First-principles data

compound; symmetry; method; calculated band gap [eV]
Pb₃SeTe₂; P3̄m1, No. 164; DFT (PBEsol); 0.48